First-principles data

According to PBEsol, Sr3SnGe2F18 (Immm) has a volume of 19 Å³ per atom.
At the HSE06 level, Al substituting for Cu in intermetallic Au$_{3}$Cu (Pm-3m, cubic) (1 in every 8 substituted) shows a density of states within about 0.4 eV of the Fermi level of 0.251 states/eV per atom.
At the r2SCAN level, neutral S on the Se site (site 3 of 3) in HgZnSSe (Cm, monoclinic) (48-site supercell) shows a mean outward shift of the defect site's first shell of neighbours of -0.085 Å and a largest shift of a host atom of 0.100 Å.
According to HSE06, a neutral Ge-site vacancy in nickel aluminum germanide Ni$_{4}$AlGe (Pmc2$_{1}$, orthorhombic) (24-site supercell, all Δμ = 0 relative to the elemental phases) (remark: doubtful: it includes the strain energy of another functional's geometry) has a formation energy of 3.1 eV.